DFT results

Compound	Space group	Theory	DOS within ~0.4 eV of E_F [states/eV per atom]
monoclinic TiTaSi4	C2, no. 5	r²SCAN	0.377